Calculated properties

r2SCAN+rVV10 gives In1 Na1 Te2 in #72 a computed bandgap of 1.02 eV.
an optimally tuned hybrid with spin-orbit coupling predicts that TlBaMg3V3O12 in Imma has a computed bandgap of 4.30 eV.
hybrid DFT (HSE06) predicts that Hf2 N3 Nb3 O9 Ti1 in #4 has a computed bandgap of 3.58 eV.
DFT (r2SCAN) gives B12 Mg3 N1 Sc2 Ti2 in #160 a computed bandgap of 0.00 eV.
HSE06+D3 predicts that Ag1 Al1 Ge2 P4 in #82 has a computed bandgap of 1.62 eV.
DD-r2SCANH with spin-orbit coupling predicts that Mg2W3O8 in P63mc has a computed bandgap of 3.52 eV.
hybrid DFT (HSE06) gives K1 O8 Re2 Tl1 in #1 a computed bandgap of 4.60 eV.
hybrid DFT (HSE06) gives As4 Si11 in #216 a computed bandgap of 1.05 eV.
DFT (r2SCAN) gives ordered PbHf0.5Ti0.5O3 in #7 a computed bandgap of 3.16 eV.
hybrid DFT (HSE06) gives Pb4 Se5 Sr1 in #87 a computed bandgap of 1.51 eV.
DFT (r2SCAN) predicts that Ba2Ni2Cu in Cmce has a computed bandgap of 0.00 eV.
hybrid DFT (HSE06) predicts that rubidium niobate (RbNbO3) in #160 has a computed bandgap of 4.01 eV.